Simulation summary

VO [R-3m], +1% uniaxial strain along [0001], other dimensions held by PBE+U → maximum atom-resolved spin moment 2.519 μ_B, E(ε) − E(0) 0.578 meV per atom, σ (uniaxial, tension positive) 2.105 GPa